{"formula": "ThGeSe", "sg": "I4/mmm", "xc": "r2SCAN", "density [g/cm³]": 8.75, "energy above competing phases [meV/atom]": -97, "cohesive energy [eV/atom]": 5.56, "states at Fermi level [per eV per atom]": 0.16, "lab value": "ThGeSe (phase not stated): density = 8.91 g/cm³ (tetragonal, calculated from lattice parameters)"}
{"formula": "rhombohedral Hf1 N2 Sc2", "sg": "R-3m, no. 166", "xc": "r2SCAN", "density [g/cm³]": 6.96, "energy above competing phases [meV/atom]": 70, "cohesive energy [eV/atom]": 6.50, "states at Fermi level [per eV per atom]": 0.36}
{"formula": "monoclinic CuC4N2H4Cl2", "sg": "C2/m, no. 12", "xc": "r2SCAN+rVV10", "density [g/cm³]": 2.45, "energy above competing phases [meV/atom]": 219, "cohesive energy [eV/atom]": 4.55}
{"formula": "B31 NiSi", "xc": "r2SCAN", "density [g/cm³]": 6.06, "energy above competing phases [meV/atom]": -28, "cohesive energy [eV/atom]": 5.14, "states at Fermi level [per eV per atom]": 0.25, "lab value": "density = 5.92 g/cm³ (orthorhombic, theoretical density)"}
{"formula": "hexagonal Lu1 Pd1 Sn1", "sg": "P-62m, no. 189", "xc": "r2SCAN", "density [g/cm³]": 10.64, "energy above competing phases [meV/atom]": -99, "cohesive energy [eV/atom]": 4.82, "states at Fermi level [per eV per atom]": 0.38}
{"formula": "orthorhombic Be1 Cs1 Se3 Tb1", "sg": "Cmcm, no. 63", "xc": "r2SCAN", "density [g/cm³]": 5.04, "energy above competing phases [meV/atom]": 12}
{"formula": "tetragonal Au4 Cs8 K1", "sg": "I4/m, no. 87", "xc": "r2SCAN", "density [g/cm³]": 3.55, "energy above competing phases [meV/atom]": 27, "cohesive energy [eV/atom]": 1.74, "states at Fermi level [per eV per atom]": 0.79}
{"formula": "tetragonal Ba2 Cu1 O6 U1", "sg": "I4/m, no. 87", "xc": "r2SCAN+U", "density [g/cm³]": 7.50, "energy above competing phases [meV/atom]": 16}
{"formula": "hexagonal Ca3 N1", "sg": "P6_3/mcm, no. 193", "xc": "r2SCAN+rVV10", "density [g/cm³]": 1.91, "energy above competing phases [meV/atom]": 28, "cohesive energy [eV/atom]": 3.53, "states at Fermi level [per eV per atom]": 0.46}
{"formula": "orthorhombic Mn1 Ni2", "sg": "Cmmm, no. 65", "xc": "r2SCAN", "density [g/cm³]": 8.30, "energy above competing phases [meV/atom]": 39, "cohesive energy [eV/atom]": 4.37, "states at Fermi level [per eV per atom]": 0.54}
{"formula": "tetragonal Al2 Se2 Te1", "sg": "I4_1md, no. 109", "xc": "r2SCAN+rVV10", "density [g/cm³]": 4.00, "energy above competing phases [meV/atom]": -15, "cohesive energy [eV/atom]": 3.93}
{"formula": "NaNb3O6", "sg": "Immm", "xc": "r2SCAN+rVV10", "density [g/cm³]": 5.58, "cohesive energy [eV/atom]": 6.59}